DFT results

When GaInN₄Sc₂ [Cmmm] is calculated with DD-r²SCANH, the calculated Eg is 1.4 eV.

We ran TASK on Cd2Pb2SeS3 [C2] (on the lattice of Cd2Hg2SeS3) and found that its calculated Eg is 1.5 eV.

We ran MS-PBEl on ScAgGa2 [Fm-3m] and found that its calculated Eg is 0.0 eV.

When Si5C2Ge3 [R3m] (at 4 GPa) is calculated with HSE, the calculated Eg is 0.0 eV.

When CdMgTe₂ [Pmn2₁] is calculated with BLYP, the calculated Eg is 1.1 eV.

When PdPtTi₆ [Pm-3] is calculated with GGA-PBEsol, the calculated Eg is 0.0 eV.

We ran HSE on zinc blende GeSi [F-43m] and found that its calculated Eg is 1.2 eV. In the lab, Si0.5Ge0.5 (alloy, amorphous) shows an optical gap of 1.43 eV (film, hydrogenated a-Si,Ge:H, about 50 at.% Ge, magnetron sputtered, Tauc plot).

When AsIr₂SbSe₂ [P2₁] is calculated with DD-RSH-CAM, the calculated Eg is 1.6 eV.

We ran optB86b-vdW on O₄Ra₃Sr₃Te₂ [P-1] and found that its calculated Eg is 1.6 eV.

When rutile titanium(IV) oxide is calculated with PBEsol+U+SOC, the calculated Eg is 2.3 eV. Experiment gives it a band gap of 3.05 eV (rutile, crystalline).

When CaMgTe₂ [R-3m] is calculated with r²SCAN0, the calculated Eg is 3.4 eV.

We ran PBE0 on AlBeInSe₃Te [P1] (pressurized to 3 GPa) and found that its calculated Eg is 2.9 eV.

When LaMg₂NbO₆ [R3] is calculated with HISS, the calculated Eg is 6.1 eV.

When InGa2AlAs4 [Pmm2] (-0.8% biaxial strain in the (001) plane) is calculated with r²SCANh, the calculated Eg is 1.4 eV.

When strontium hexafluorozirconate [Fm-3m] is calculated with GW (G₀W₀@r²SCAN), the calculated Eg is 10.9 eV.

We ran QSGW on AuC₂Cs [P4/mmm] and found that its calculated Eg is 4.5 eV.

We ran LAK on Ag₄AuPd₃Sc₄ [Imm2] and found that its calculated Eg is 0.0 eV.

When GeK₂Na₂O₄ [C2/m] (using the K₂Na₂SnO₄ cell parameters) is calculated with DD-r²SCANH, the calculated Eg is 3.4 eV.

We ran HSEsol on B2 nickel monoaluminide (+6.75% shear, axes [001] and [110]) and found that its calculated Eg is 0.0 eV. When unstrained NiAl (CsCl structure, Pm-3m) is measured, the band gap is 0 eV (metallic, no gap).

We ran mBJ on S₂SeZn₃ [R3m] (+3% biaxial strain parallel to (0001)) and found that its calculated Eg is 3.1 eV.

We ran PBEsol+DMFT on Fe₅Ga [Cmmm] and found that its calculated Eg is 0.0 eV.

When Hf₃InTi₂ [Cmmm] (pressurized to 1.5 GPa) is calculated with MS-PBEl, the calculated Eg is 0.0 eV.

We ran GW (G₀W₀@PBE) on AsF₆NaRb₂ [Fm-3m] and found that its calculated Eg is 7.4 eV.

When LaRu2Si2N [I4/mmm] is calculated with HISS, the calculated Eg is 0.0 eV.